## orthorhombic AlGa2As3 (#21)
optB86b-vdW results
remark: doubtful: it includes the strain energy of another functional's geometry
E_form: -0.37 eV/atom

## rhombohedral SnSc2Te (#160)
PET-MAD-S 1.6 (machine-learned potential) results
V/N: 25.8 Å^3/atom

## Sc2Ru2Al (Immm), +1.6% biaxial strain in the (001) plane
DFT-r2SCAN results
calculated band gap: 0.00 eV

## trigonal Au3Ca2 (#164)
DFT-PBEsol results
bulk modulus K: 53 GPa